Computed values

We ran our DFT code (PBE) on NiO/MgO/Ag(100) under 2% tensile strain and found that its work function (WF) is 4.41 eV, its E$_{order}$ is 136 meV, its film force per unit width is 5.64 N/m and its separation work is 0.418 J/m^2.
We ran VASP (PBE+U) on Pd(100)|MgO|NiO|MgO at +2% strain and found that its work function (WF) is 3.30 eV, its E$_{order}$ is 69.0 meV and its separation work is 0.726 J/m^2.